First-principles data

r2SCAN+rVV10 gives Cs3RbTl2H6 (space group P-3m1) a hole mass (in the ab plane) of 0.91 m_e and a hole mass (along c) of 0.30 m_e.